Calculated properties

[r2SCAN meta-GGA] Cd4S2SeTe in Cm: shortest interatomic distance = 2.561 Å
[DFT (PBE)] GaAlAs2 in C2: shortest interatomic distance = 2.482 Å
[r2SCAN meta-GGA] Na2LiRh3O6 in C2/m: shortest interatomic distance = 2.056 Å
[DFT (PBE)] wolframite nickel tungstate: shortest interatomic distance = 1.819 Å
[DFT (PBE)] PdPtTe2 in C2/m: shortest interatomic distance = 2.615 Å
[DFT (PBEsol)] In3GaAs4 in Cm: shortest interatomic distance = 2.455 Å
[DFT (PBEsol)] lanthanum yttrium oxide in C2/m: shortest interatomic distance = 2.158 Å
[DFT (PBEsol)] AuGaO3 in Cc: shortest interatomic distance = 1.894 Å
[DFT (PBEsol)] CrPd3Co2O6 in C2/m: shortest interatomic distance = 1.895 Å
[DFT (PBE)] FeSiO3 in C2/c: shortest interatomic distance = 1.629 Å
[r2SCAN meta-GGA] InGa2Sb3 in Cm: shortest interatomic distance = 2.657 Å
[DFT (PBEsol)] AlBP2 in C2/m: shortest interatomic distance = 1.933 Å
[DFT (PBEsol)] Ga2Al2SiO8 in C2/m: shortest interatomic distance = 1.732 Å
[r2SCAN meta-GGA] Ti5MoN6 in C2/m: shortest interatomic distance = 2.076 Å
[DFT (PBE)] BaNi2As2 in C2/m: shortest interatomic distance = 2.355 Å
[DFT (PBEsol)] Ir2SbAsS2 in P21: shortest interatomic distance = 2.372 Å
[DFT (PBEsol)] W6C5 in C2/m: shortest interatomic distance = 2.118 Å
[r2SCAN meta-GGA] W2MoSi6 in C2/m: shortest interatomic distance = 2.575 Å
[DFT (PBE)] fcc indium (001), slab thickness = 9.6 Å (remark: doubtful): shortest interatomic distance = 3.364 Å
[DFT (PBEsol)] InTaS2Se2 in P2_1/c: shortest interatomic distance = 2.385 Å
[DFT (PBE)] Cs6InAs3 in P21/m: shortest interatomic distance = 2.631 Å
[DFT (PBE)] Ga5AlAs6 in Cm: shortest interatomic distance = 2.483 Å
[DFT (PBEsol)] MoP4 in C2/c: shortest interatomic distance = 2.199 Å
[DFT (PBE)] ordered In0.5Ga0.5Sb in Cm: shortest interatomic distance = 2.870 Å
[DFT (PBEsol)] ordered PtGe0.5Si0.5 in P2_1/m: shortest interatomic distance = 2.411 Å
[DFT-LDA] palladium diarsenide in C2/c: shortest interatomic distance = 2.413 Å
[r2SCAN meta-GGA] Al2Si2O7 in C2/c: shortest interatomic distance = 1.590 Å
[DFT (PBEsol)] NiCu3 in C2/m: shortest interatomic distance = 2.484 Å
[DFT (PBE)] ordered Ge0.5Si0.5O2 in P2_1: shortest interatomic distance = 1.635 Å
[DFT (PBEsol)] W3Ge2Si4 in C2/m: shortest interatomic distance = 2.582 Å
[DFT (PBEsol)] InGaAl2N4 in Cm: shortest interatomic distance = 1.872 Å
[DFT (PBEsol)] In2Sn in C2/m: shortest interatomic distance = 3.279 Å